* ordered Sr0.75Ca0.25 (Pm-3m, No. 221): DFT (PBEsol) bulk modulus 13 GPa